First-principles data

| formula | symmetry | theory | remark | E_f [eV atom⁻¹] |
|---|---|---|---|---|
| CSi3 | #156 | PET-MAD-S 1.6 (machine-learned potential) | - | 0.28 |
| VIr5 | #123 | WC | doubtful: it includes the strain energy of another functional's geometry | -0.18 |
| AuAlTe2 | #122 | r2SCAN+D3(BJ) | - | -0.31 |
| Ga2AlB2Sb5 | #160 | DFT-PBEsol | - | 0.23 |
| Ag2SnSTe2 | P3m1 | DFT-HSE06 | - | -0.10 |
| Cd2Sn2AsBiSb2 | #5 | DFT-HSE06 | doubtful: it includes the strain energy of another functional's geometry | -0.08 |
| Ba2GeO4 (dibarium germanate) | #62 | DFT-HSE06 | - | -2.55 |
| Sr4MnCuO6 | C2/m | DFT-PBEsol | - | -2.30 |
| ordered In0.5Ga0.5Sb | #8 | DFT-HSE06 | - | -0.21 |
| BeCd2HgTe4 | #121 | PET-OMat-S (machine-learned potential) | - | -0.35 |
| GeSi2 | #12 | DFT (LDA) | doubtful: it includes the strain energy of another functional's geometry | 0.01 |
| Cs2BaCl2Br2 | #139 | DFT-PBEsol | - | -2.15 |